{"formula": "Au2Te3Se", "sg": "P-1", "xc": "r2SCAN+rVV10", "average Au Bader charge [e]": -0.20, "average Te Bader charge [e]": 0.22, "average Se Bader charge [e]": -0.27}